FrAmI$_{3}$ (Cmcm, orthorhombic) was studied in r²SCAN+rVV10, where its calculated band gap equals 0.9 eV.
AgAuZn (Cm) was studied in DFT-r2SCAN, where its volume-normalized absorption cross section of a small nanosphere in water (400–700 nm) equals 24 μm²/μm³ and its volume-normalized absorption cross section of a small nanosphere in water (700–1350 nm) equals 1.0 μm²/μm³.
MgAuAl (P-62m) was studied in DFT-r2SCAN, where its mean Bader charge on magnesium atoms equals 1.61 e, its mean Bader charge on gold atoms equals -3.13 e and its mean Bader charge on aluminum atoms equals 1.52 e.
Within DFT-r2SCAN, NiRh$_{5}$In$_{6}$ (P2/m, monoclinic) is found to have a stiffness matrix element C$_{11}$ of 265 GPa, a stiffness matrix element C$_{12}$ of 127 GPa, a stiffness matrix element C$_{13}$ of 98.9 GPa, a stiffness matrix element C$_{22}$ of 245 GPa, a stiffness matrix element C$_{23}$ of 123 GPa and a stiffness matrix element C$_{33}$ of 269 GPa.
Co$_{5}$MnO$_{12}$ (C2/m, monoclinic) was studied in r²SCAN+U+rVV10, where its bulk modulus K equals 80 GPa.
YScNi$_{2}$Sb$_{2}$ (Pm, monoclinic) was studied in r²SCAN shifted to the HSE06 gap with spin–orbit coupling, where its long-wavelength limit of the optical refractive index n$_{∞}$ equals 4.13, its high-frequency dielectric constant ε$_{∞}$ equals 17.0, its index of refraction n for 589 nm light equals 4.34, its long-wavelength birefringence equals 0.022, its Δn at 589 nm equals 0.084 and its optical absorption edge at 1 μm⁻¹ (direct transitions only) equals 1.18 eV.
Y$_{4}$ZnAl$_{3}$ (P4/mmm, tetragonal) was studied in DFT-r2SCAN, where its principal component of the electric field gradient at the zinc site equals 1.53 ×10²¹ V/m², its quadrupole asymmetry parameter for zinc equals 0.00, its magnitude of the Zn quadrupole coupling constant equals 4.53 MHz and its highest nuclear quadrupole resonance frequency of zinc equals 1.36 MHz.
Within DFT-r2SCAN, BaCa2Ag (Cmcm) is found to have a calculated density of 3.46 g/cc.